DFT results

Within ωB97M-V/SMD//B3LYP-D4 with no outer waters, Ce(H2O)8³⁺ (aq) (square antiprismatic, doublet) is found to have an intrinsic atomic orbital charge on Ce of 1.59 e, a mean intrinsic atomic orbital charge per water ligand of 0.18 e, an intrinsic atomic orbital charge on the most positive H of 0.432 e and a spin population on Ce of 1.00. [CeCl2(OH)(H2O)5] in aqueous solution (dodecahedral, doublet) was studied in ωB97M-V/SMD//B3LYP-D4 with no outer waters, where its intrinsic atomic orbital charge on Ce equals 1.24 e, its mean intrinsic atomic orbital charge per Cl ligand equals -0.68 e, its mean intrinsic atomic orbital charge per water ligand equals 0.13 e, its intrinsic atomic orbital charge on the hydroxide ligand equals -0.52 e, its intrinsic atomic orbital charge on the most positive H equals 0.425 e and its spin population on Ce equals 1.01. Ce(HO2)(H2O)7³⁺ (aq) (distorted capped square antiprismatic, singlet, ligand bound by 1 O and 1 OH, protonated at coordinated O; ligand, in any protonation state: peroxide) was studied in ωB97M-V/SMD//B3LYP-D4 with no outer waters, where its intrinsic atomic orbital charge on Ce equals 1.49 e, its intrinsic atomic orbital charge on the HO2 ligand equals -0.11 e, its mean intrinsic atomic orbital charge per water ligand equals 0.23 e and its intrinsic atomic orbital charge on the most positive H equals 0.442 e. Within ωB97M-V/SMD//B3LYP-D4 with no outer waters, [Ce(SO4)(H2O)7]⁺(aq) (dodecahedral, doublet, ligand bound by 1 sulfuryl O; ligand, in any protonation state: sulfate) is found to have an intrinsic atomic orbital charge on Ce of 1.50 e, an intrinsic atomic orbital charge on the SO4 ligand of -1.52 e, a mean intrinsic atomic orbital charge per water ligand of 0.15 e, an intrinsic atomic orbital charge on the most positive H of 0.430 e and a spin population on Ce of 1.01. Within ωB97M-V/SMD//B3LYP-D4 with no outer waters, Ce(NH3)(OH)(H2O)7³⁺ (aq) (capped square antiprismatic, singlet) is found to have an intrinsic atomic orbital charge on Ce of 1.43 e, an intrinsic atomic orbital charge on the ammonia ligand of 0.29 e, an intrinsic atomic orbital charge on the hydroxide ligand of -0.15 e, a mean intrinsic atomic orbital charge per water ligand of 0.20 e and an intrinsic atomic orbital charge on the most positive H of 0.436 e. Within ωB97M-V/SMD//B3LYP-D4 with no outer waters, [Ce(SO4)2(H2O)6]⁻(aq) (tricapped trigonal prismatic, doublet, ligand bound by 3 sulfuryl O; ligand, in any protonation state: sulfate) is found to have an intrinsic atomic orbital charge on Ce of 1.35 e, a mean intrinsic atomic orbital charge per SO4 ligand of -1.53 e, a mean intrinsic atomic orbital charge per water ligand of 0.12 e, an intrinsic atomic orbital charge on the most positive H of 0.426 e and a spin population on Ce of 1.01. aqueous [CeF(H2O)7]²⁺ (distorted dodecahedral, doublet) was studied in ωB97M-V/SMD//B3LYP-D4 with no outer waters, where its intrinsic atomic orbital charge on Ce equals 1.49 e, its intrinsic atomic orbital charge on the F ligand equals -0.57 e, its mean intrinsic atomic orbital charge per water ligand equals 0.16 e, its intrinsic atomic orbital charge on the most positive H equals 0.429 e and its spin population on Ce equals 1.01. Within ωB97M-V/SMD//B3LYP-D4 with no outer waters, [Ce(C3H3O4)(H2O)7]2+ in water (capped square antiprismatic, doublet, ligand bound by 2 carboxyl O, protonated at carboxyl O; ligand, in any protonation state: malonate) is found to have an intrinsic atomic orbital charge on Ce of 1.49 e, an intrinsic atomic orbital charge on the malonate ligand of -0.65 e, a mean intrinsic atomic orbital charge per water ligand of 0.17 e, an intrinsic atomic orbital charge on the most positive H of 0.429 e and a spin population on Ce of 1.01.